Computed values

According to transition-state theory on rev-vdW-DF2//r2SCAN+rVV10 (no better than guessing on published processes), the initial uptake of MoF6 with no inhibitor on bare NiAl(110) versus amorphous Si3N4 with 4.3 NH2 and 4.3 NH per nm² (precursor at 10 Pa) (remark: this method missed its lab check on sticking probabilities; first steps on ideal surfaces, not a film's selectivity; one patch of a glass that a learned potential made; the slab has a lower form; this approach missed its lab check on selectivity; uptake on NiAl(110) may be too high) has an orders of magnitude in uptake-rate ratio, NiAl(110) over Si₃N₄, at 250 °C of 2.2, an orders of magnitude in uptake-rate ratio, NiAl(110) over Si₃N₄, at 400 °C of 2.9 and an orders of magnitude in uptake-rate ratio, NiAl(110) over Si₃N₄, at 550 °C of 3.3.